Calculations on AlB₄N₅ (I-4) (at 4 GPa) with DFT (PBEsol) yield a lowest q = 0 optical phonon frequency ν_opt (minus sign if imaginary) of 453.4 cm⁻¹, a κl,avg (300 K) of 200.1 W/(m·K), a lattice thermal conductivity perpendicular to the c axis at room temperature of 200.4 W/(m·K), a phonon thermal conductivity along the c-axis at room temperature of 199.5 W/(m·K) and an average lattice thermal conductivity of the isotopically pure crystal at room temperature of 216.1 W/(m·K).
With DFT (PBEsol), we obtain for pyrite-type ZnS₂ a lowest q = 0 optical phonon frequency ν_opt (minus sign if imaginary) of 74.30 cm⁻¹, a κl,avg (300 K) of 3.110 W/(m·K) and an average lattice thermal conductivity of the isotopically pure crystal at room temperature of 3.130 W/(m·K).
With DFT-LDA, we obtain for Sn₂GeSi (P-4m2) (-1.5% biaxial strain in the (001) plane, other dimensions held) a theoretical E_gap of 0.00 eV.
With DFT-LDA, we obtain for In₂SnSe₅ (P1) an enthalpy of formation of -0.32 eV atom⁻¹.